Task: estimate the PBE result for Zn2InAl3O8 in R-3m.
Answer: calculated lowest direct band-gap energy E_dir 3.101 eV

Q: What does PBE0@PBE give for NaSbF6 in Fm-3m, #225?
A: The calculated lowest direct band-gap energy E_dir is 8.219 eV.

Task: estimate the LDA result for Sn2PbSi5 in Cmm2, #35.
Answer: average volume per atom 24.3 Å3/atom

Task: estimate the GLLB-SC result for gamma-Si3N4 (remark: doubtful).
Answer: harmonic mean of the directional hole effective masses 0.903 m_0

Q: What does AM05 give for AlCu in Pm-3m, #221 (2 GPa)?
A: The calculated electronic band gap is 0.00 eV.
As measured, AlCu (C2/m) at ambient pressure has a band gap of 0 eV (metallic, no gap).

Task: estimate the r2SCAN result for Mg2Cd2S3Se in Cmmm, #65 (+2% (010) biaxial strain, out-of-plane dimension fixed).
Answer: calculated lowest direct band-gap energy E_dir 0.518 eV

Q: What does BLYP give for PbZnSSe in R3m (on the lattice of PbCdSSe)?
A: The lowest zone-centre optic mode frequency (negative when imaginary) is 31.23 cm-1.

Q: What does PBE+D3(BJ) give for Mo2S3Te in P3m1?
A: The average volume per atom is 18.8 Å3/atom.

Task: estimate the PBEsol result for BaSrZnO3 in Imm2, #44.
Answer: E_f -2.21 eV atom⁻¹

Task: estimate the revPBE result for L11 NiCu.
Answer: net magnetic moment μ 0.06 Bohr magnetons per atom

Task: estimate the PBEsol result for La4CuGaO8 in C2/m.
Answer: lattice constant a 12.49 Å, b 5.385 Å, cell length c 5.724 Å, D_calc 7.044 g/cm3, mean nearest-neighbour distance 2.123 Å and cell angle beta (conventional cell) 90.66 degrees

Task: estimate the r²SCAN+D3(BJ) result for Sb2Se3 in Pnma, #62 ((100) biaxial strain, ε = +2.25%).
Answer: harmonic mean of the directional hole effective masses 0.478 m_0

Task: estimate the PET-OMat-S+D3(BJ) (machine-learned potential) result for IF3 in Cmc21.
Answer: average volume per atom 18.3 Å3/atom

Q: What does LDA give for SbTaS4 in Cm, #8?
A: The lowest zone-centre optic mode frequency (negative when imaginary) is 46.07 cm-1.

Q: What does PET-MAD-S 1.6 (machine-learned potential) give for Zr4GeSb7 in Pm, #6?
A: The average volume per atom is 23.6 Å3/atom.

Task: estimate the PBEsol result for Fe3AlH in Pm-3m, #221 (in the ferromagnetic phase).
Answer: lattice constant a 3.636 Å, D_calc 6.753 g/cm3 and mean nearest-neighbour distance 1.969 Å

Q: What does PBEsol give for Cs2AgScCl6 in Fm-3m, #225 (remark: without LO-TO splitting)?
A: The highest-frequency Γ mode without LO–TO splitting is 296 cm-1.

Q: What does PBEsol give for CdZn2Se3 in P63mc (on the lattice of CdZn2S3)?
A: The mean nearest-neighbour distance is 2.359 Å and the Se-site bond length averaged over the 4 nearest neighbours is 2.392 Å.

Q: What does LDA+U give for TiVO4 in I-4m2, #119?
A: The N(E) within ~0.2 eV of E_F is 0.537 states/eV per atom, the spin polarisation of the electronic states near the Fermi level is 100 % and the max. atomic spin moment m_s is 1.086 μ_B.

Task: estimate the PET-MAD-S 1.6 (machine-learned potential) result for V in Im-3m, #229.
Answer: Hill shear modulus 24.80 GPa, Young's modulus E in the Hill approximation 69.67 GPa, C11 181.2 GPa, C12 91.89 GPa, C44 16.37 GPa and Hill-averaged Poisson ratio 0.405
Experimentally, V (Im-3m) has a shear modulus of 47.1 GPa, a Young's modulus of 127.6 GPa (isotropic mean value), a C11 of 232.4 GPa (0 K, adiabatic), a C12 of 119 GPa (single crystal, 300 K), a C44 of 42.6 GPa (single crystal) and a Poisson's ratio of 0.36 (bcc).

Task: estimate the MACE-MPA-0 (machine-learned potential) result for Mg2Zn3O5 in R3m, #160.
Answer: lowest zone-centre optic mode frequency (negative when imaginary) 62.93 cm-1

Q: What does PBEsol give for SnSi3O8 in P2/m (+3.6% shear strain between [010] and [100])?
A: The ΔE vs. the undeformed cell is 5.986 meV per atom and the shear stress component is 5.974 GPa.

Q: What does r2SCAN give for InCd3 in Pm-3m, #221 (in the NbCd3 lattice)?
A: The bulk elastic modulus is 111 GPa.

Q: What does GW (G0W0@PBE) give for InGaAlN3 in P3m1, #156?
A: The calculated electronic band gap is 2.07 eV.